G0W0 from r2SCAN (with r2SCAN's spin-orbit coupling added) run on Ba2 Ge4 Se7 Te3 [Ima2] finished: smallest direct bandgap in single-shot GW (G₀W₀) with spin–orbit effects = 1.86 eV, calculated energy of the minimum direct gap above Eg in G₀W₀ with SO coupling = 0.00 eV
G0W0 from r2SCAN (with r2SCAN's spin-orbit coupling added) run on I8 Li7 [C2/m] finished: smallest direct bandgap in single-shot GW (G₀W₀) with spin–orbit effects = 3.81 eV, calculated energy of the minimum direct gap above Eg in G₀W₀ with SO coupling = 0.40 eV
G0W0 from r2SCAN (with r2SCAN's spin-orbit coupling added) run on Ge1 Hg1 S1 [Cmc2₁] finished: smallest direct bandgap in single-shot GW (G₀W₀) with spin–orbit effects = 0.80 eV, calculated energy of the minimum direct gap above Eg in G₀W₀ with SO coupling = 0.00 eV
G0W0 from r2SCAN (with r2SCAN's spin-orbit coupling added) run on Al1 Sb1 Te1 Zn1 [R3m] finished: smallest direct bandgap in single-shot GW (G₀W₀) with spin–orbit effects = 2.06 eV, calculated energy of the minimum direct gap above Eg in G₀W₀ with SO coupling = 0.00 eV
G0W0 from r2SCAN run on B1 N6 O10 P7 [P1] finished: smallest direct bandgap in single-shot GW (G₀W₀) with spin–orbit effects = 8.94 eV, calculated energy of the minimum direct gap above Eg in G₀W₀ with SO coupling = 0.28 eV
G0W0 from r2SCAN (with r2SCAN's spin-orbit coupling added) run on La1 S4 Sb1 [Pc] finished: smallest direct bandgap in single-shot GW (G₀W₀) with spin–orbit effects = 1.06 eV, calculated energy of the minimum direct gap above Eg in G₀W₀ with SO coupling = 0.58 eV
G0W0 from r2SCAN (with r2SCAN's spin-orbit coupling added) run on Ga1 Se3 Si1 [R3̄] finished: smallest direct bandgap in single-shot GW (G₀W₀) with spin–orbit effects = 1.87 eV, calculated energy of the minimum direct gap above Eg in G₀W₀ with SO coupling = 0.29 eV
G0W0 from r2SCAN (with r2SCAN's spin-orbit coupling added) run on Au3 K1 Si2 Sn1 Te6 [R3] finished: smallest direct bandgap in single-shot GW (G₀W₀) with spin–orbit effects = 1.92 eV, calculated energy of the minimum direct gap above Eg in G₀W₀ with SO coupling = 0.21 eV